First-principles data

[PBEsol] B₃N₂P in Cm, ε_[010] = -1.2%, uniaxial (remark: doubtful): hole mass (harmonic mean over directions) = 0.403 m_e